Calculated properties

r2SCAN+SOC gives a Sr substitutional on Ca (SrCa) in CaPd₃Au₂ (P6/mmm, no. 191) (1 in 6) a DOS near EF (about ±0.4 eV) of 0.532 states/eV per atom. HSEsol predicts that MnAu₂Ag(100) (I-4m2, no. 119) (6.0 Å film) (remark: doubtful) has a spin polarisation near the Fermi level of -13.27 %. HSE06 gives the (100) surface of FeSO4 (Pmn21) (8.9 Å film) (remark: not the ground state) a calculated E_gap of 4.0 eV. PBEsol gives a neutral Co-on-Fe antisite (site 1 of 6) in Fe14CoGe (Cmmm) (32-atom cell, from the pure elements) an E_f of -0.1 eV. LDA predicts that a 2D sheet of ZrTe₃ (P2₁/m, no. 11) (2 layers) (remark: doubtful) has an electron work function of 5.0 eV. PET-OMat-S (machine-learned potential) predicts that WAs₂(010) (Cmc2₁, no. 36) (11.7 Å film) has a surface energy per unit area of 0.9 J/m^2. PBEsol gives SrIrBN(100) (P4/nmm, no. 129) (5.6 Å film) a calculated E_gap of 0.0 eV. HISS gives Ti₂Ni₂Sn(100) (P4₂/mnm, no. 136) (6.7 Å film) a DOS near EF (about ±0.2 eV) of 0.474 states/eV per atom.